First-principles data

Task: estimate the RPBE on rescaled r2SCAN geometries result for F trapped at a vacancy in cubic W (Pm-3n, no. 223) (lowest-energy W site) (remark: not checked against measurements).
Answer: log10 of the vacancies per host atom needed to trap half of the F (100 °C) -45.8, log10 of the vacancies per host atom needed to trap half of the F (400 °C) -25.6 and log10 of the vacancies per host atom needed to trap half of the F (800 °C) -16.2

Task: estimate the r²SCAN result for F trapped at a vacancy of Al in cubic ScAl (Pm-3m, no. 221) (remark: not checked against measurements).
Answer: log10 of the vacancies per host atom needed to trap half of the F (100 °C) -18.7, log10 of the vacancies per host atom needed to trap half of the F (400 °C) -10.5 and log10 of the vacancies per host atom needed to trap half of the F (800 °C) -6.7

Q: What does r2SCAN+rVV10 on rescaled r2SCAN geometries give for F trapped at a vacancy of Al in cubic AuAl2 (Fm-3m, no. 225) (remark: not checked against measurements; it has a very soft mode at the vacancy, so its vibrations are rough)?
A: The log10 of the vacancies per host atom needed to trap half of the F (100 °C) is -12.0, the log10 of the vacancies per host atom needed to trap half of the F (400 °C) is -6.7 and the log10 of the vacancies per host atom needed to trap half of the F (800 °C) is -4.3.

Q: What does PBEsol on rescaled r2SCAN geometries give for F trapped at a vacancy of O in IrO2 (P42/mnm) (remark: not checked against measurements)?
A: The log10 of the vacancies per host atom needed to trap half of the F (100 °C) is -64.7, the log10 of the vacancies per host atom needed to trap half of the F (400 °C) is -35.9 and the log10 of the vacancies per host atom needed to trap half of the F (800 °C) is -22.5.

Task: estimate the RPBE on rescaled r2SCAN geometries result for F trapped at a vacancy of Ti in tetragonal Ti2N (P42/mnm, no. 136) (remark: not checked against measurements).
Answer: log10 of the vacancies per host atom needed to trap half of the F (100 °C) -18.4, log10 of the vacancies per host atom needed to trap half of the F (400 °C) -10.4 and log10 of the vacancies per host atom needed to trap half of the F (800 °C) -6.7

Task: estimate the r²SCAN result for F trapped at a vacancy of Ta in trigonal Ta2N (P-31m, no. 162) (remark: not checked against measurements).
Answer: log10 of the vacancies per host atom needed to trap half of the F (100 °C) -34.6, log10 of the vacancies per host atom needed to trap half of the F (400 °C) -19.4 and log10 of the vacancies per host atom needed to trap half of the F (800 °C) -12.4

Q: What does PBEsol on rescaled r2SCAN geometries give for F trapped at a vacancy of Ru in tetragonal Ru2Al3 (I4/mmm, no. 139) (remark: not checked against measurements)?
A: The log10 of the vacancies per host atom needed to trap half of the F (100 °C) is -41.1, the log10 of the vacancies per host atom needed to trap half of the F (400 °C) is -22.8 and the log10 of the vacancies per host atom needed to trap half of the F (800 °C) is -14.3.

Q: What does r²SCAN give for F trapped at a vacancy of N in cubic ZrN (Fm-3m, no. 225) (remark: not checked against measurements)?
A: The log10 of the vacancies per host atom needed to trap half of the F (100 °C) is -40.4, the log10 of the vacancies per host atom needed to trap half of the F (400 °C) is -22.8 and the log10 of the vacancies per host atom needed to trap half of the F (800 °C) is -14.7.

Q: What does PBEsol on rescaled r2SCAN geometries give for F trapped at a vacancy of Ni in cubic Ni3Si (Pm-3m, no. 221) (remark: not checked against measurements)?
A: The log10 of the vacancies per host atom needed to trap half of the F (100 °C) is -33.2, the log10 of the vacancies per host atom needed to trap half of the F (400 °C) is -18.9 and the log10 of the vacancies per host atom needed to trap half of the F (800 °C) is -12.3.

Q: What does PBEsol on rescaled r2SCAN geometries give for F trapped at a vacancy of Si in CoSi (P213) (remark: not checked against measurements)?
A: The log10 of the vacancies per host atom needed to trap half of the F (100 °C) is -47.5, the log10 of the vacancies per host atom needed to trap half of the F (400 °C) is -26.6 and the log10 of the vacancies per host atom needed to trap half of the F (800 °C) is -17.0.

Task: estimate the RPBE on rescaled r2SCAN geometries result for F trapped at a vacancy of Al in tetragonal CuAl2 (I4/mcm, no. 140) (remark: not checked against measurements).
Answer: log10 of the vacancies per host atom needed to trap half of the F (100 °C) -9.4, log10 of the vacancies per host atom needed to trap half of the F (400 °C) -5.6 and log10 of the vacancies per host atom needed to trap half of the F (800 °C) -3.8

Q: What does PBEsol on rescaled r2SCAN geometries give for F trapped at a vacancy of Al in cubic Mo3Al (Pm-3n, no. 223) (remark: not checked against measurements)?
A: The log10 of the vacancies per host atom needed to trap half of the F (100 °C) is -37.0, the log10 of the vacancies per host atom needed to trap half of the F (400 °C) is -20.9 and the log10 of the vacancies per host atom needed to trap half of the F (800 °C) is -13.4.

Task: estimate the PBEsol on rescaled r2SCAN geometries result for F trapped at a vacancy of Ti in TiSi2 (Cmcm) (remark: not checked against measurements).
Answer: log10 of the vacancies per host atom needed to trap half of the F (100 °C) -27.6, log10 of the vacancies per host atom needed to trap half of the F (400 °C) -15.6 and log10 of the vacancies per host atom needed to trap half of the F (800 °C) -10.0

Q: What does RPBE on rescaled r2SCAN geometries give for F trapped at a vacancy of Ni in NiAl (Pm-3m) (remark: not checked against measurements)?
A: The log10 of the vacancies per host atom needed to trap half of the F (100 °C) is -27.0, the log10 of the vacancies per host atom needed to trap half of the F (400 °C) is -15.3 and the log10 of the vacancies per host atom needed to trap half of the F (800 °C) is -9.9.

Q: What does RPBE on rescaled r2SCAN geometries give for F trapped at a vacancy of Al in cubic CoAl (Pm-3m, no. 221) (remark: not checked against measurements; run without spin, though r2SCAN would give the crystal moments; run without spin, though it lies lower with spin)?
A: The log10 of the vacancies per host atom needed to trap half of the F (100 °C) is -34.7, the log10 of the vacancies per host atom needed to trap half of the F (400 °C) is -19.9 and the log10 of the vacancies per host atom needed to trap half of the F (800 °C) is -13.1.

Q: What does r2SCAN+rVV10 on rescaled r2SCAN geometries give for F trapped at a vacancy of N in cubic HfN (Fm-3m, no. 225) (remark: not checked against measurements)?
A: The log10 of the vacancies per host atom needed to trap half of the F (100 °C) is -30.8, the log10 of the vacancies per host atom needed to trap half of the F (400 °C) is -17.7 and the log10 of the vacancies per host atom needed to trap half of the F (800 °C) is -11.7.